Calculated properties

| Crystal | Symmetry | Case | Method | Remark | Result |
|---|---|---|---|---|---|
| Ti₂Si₃C₅ | P3m1 | In dopant on a Ti site (In_Ti) (site 2 of 2), 1 of 6 replaced | DFT (PBE) | doubtful: the moment doesn't fit the electron count, so bands are partly filled on this k-mesh | net spin magnetisation per cell 0.813 Bohr magnetons; maximum local spin moment 0.038 Bohr magnetons |
| (110)-oriented alpha′-CoFe surface | - | 8.0 Å slab | DFT (PBE) | - | surface formation energy 2.32 J m⁻² |
| (112̄0)-oriented layered alpha-lithium aluminium oxide surface | - | 4.2 Å slab | HSE06@PBE | - | calculated minimum direct band gap 4.153 eV |
| HfSn₂ | P6₂22 | - | r2SCAN meta-GGA | - | density of electronic states g(E) within roughly 0.2 eV on either side of the Fermi level 0.376 states/eV per atom |